compound  functional  remark  reaction energy per H for filling the vacancy with H from H₂(g), standard deviation over sites (q = 0 empty, q = +1 filled, E_F at CBM) [eV]  reaction energy per H for filling the vacancy with H from H₂(g), standard deviation over sites (q = +2 empty, q = +1 filled, E_F at CBM) [eV]
V_O containing one H in amorphous Ga_1Sn_2Zn_4O_x  HSE06 (relaxed in HSE06)  a learned potential made the glass; not checked against measurements  0.32  0.36